First-principles data

crystal	symmetry	system	functional	theoretical minimum direct band gap [eV]
CuGaW2O8	C2/c	+2% biaxial strain in the (100) plane	GGA-PBEsol	0.855